Simulation summary

Q: What does DFT (r2SCAN) give for titanium palladium antimonide (Ti6PdSb) (Pm-3)?
A: The magnetic moment is 0.00 μB per atom.

Task: estimate the DFT (PBE) result for beta-silicon nitride (P6_3/m).
Answer: magnetic moment 0.00 μB per atom

Task: estimate the DFT (r2SCAN) result for sodium copper nickel oxide (NaCuNi2O6) (C2/m).
Answer: magnetic moment 0.00 μB per atom

Q: What does DFT (r2SCAN) give for Zr5Os3 intermetallic (P6_3/mcm)?
A: The magnetic moment is 0.00 μB per atom.

Task: estimate the DFT (r2SCAN) result for Cs3Pb3Bi intermetallic (P-1).
Answer: magnetic moment 0.00 μB per atom

Q: What does DFT (r2SCAN) give for radium barium zirconium oxide (Ra3Ba2Zr3O11) (P4/mmm)?
A: The magnetic moment is 0.00 μB per atom.

Q: What does r²SCAN+U give for Mn3Fe2F12 (P2)?
A: The magnetic moment is 0.29 μB per atom.

Q: What does DFT (r2SCAN) give for titanium niobium oxide (Ti4NbO5) (C2/m)?
A: The magnetic moment is 0.00 μB per atom.

Q: What does DFT (r2SCAN) give for Li2SiO3 (P31)?
A: The magnetic moment is 0.00 μB per atom.

Q: What does DFT (r2SCAN) give for Sn4As3 (R-3m)?
A: The magnetic moment is 0.00 μB per atom.

Q: What does r²SCAN+rVV10 give for cesium triiodide (Pnma)?
A: The magnetic moment is 0.00 μB per atom.

Q: What does DFT (r2SCAN) give for Fe2NiIrPt intermetallic (Cm)?
A: The magnetic moment is 1.69 μB per atom.

Q: What does DFT (r2SCAN) give for NaCoPt2O6 (P63/mcm)?
A: The magnetic moment is 0.00 μB per atom.

Task: estimate the DFT (PBE) result for silver(I) telluride (I4_132).
Answer: magnetic moment 0.00 μB per atom

Q: What does DFT (r2SCAN) give for ScMgNi4 intermetallic (F-43m)?
A: The magnetic moment is 0.00 μB per atom.

Task: estimate the DFT (r2SCAN) result for Ba2Pt8Ag2Zn7 (C2/m).
Answer: magnetic moment 0.00 μB per atom

Q: What does r²SCAN+U give for BaCrO6Si2 (P4/mmm)?
A: The magnetic moment is 0.00 μB per atom.

Q: What does DFT (r2SCAN) give for trisodium hexafluoroaluminate (R3)?
A: The magnetic moment is 0.00 μB per atom.

Task: estimate the hybrid DFT (HSE06) result for BiMnO3 (Pnma).
Answer: magnetic moment 0.00 μB per atom
In the lab, BiMnO3 (perovskite) shows a saturation moment per atom of 0.72 μB.

Q: What does DFT (r2SCAN) give for cesium copper cadmium fluoride (CsCu3CdF12) (R3m)?
A: The magnetic moment is 0.00 μB per atom.

Q: What does DFT (r2SCAN) give for MgPd2Al intermetallic (Fm-3m)?
A: The magnetic moment is 0.00 μB per atom.

Q: What does DFT (r2SCAN) give for Mn6Au2Sn intermetallic (Cmcm)?
A: The magnetic moment is 0.00 μB per atom.

Task: estimate the r²SCAN+rVV10 result for LiSbSn3Te5 (R3m).
Answer: magnetic moment 0.00 μB per atom

Task: estimate the DFT (r2SCAN) result for NpIr2Sn2 (P4/nmm) (remark: the magnetic order is undecided).
Answer: magnetic moment 0.00 μB per atom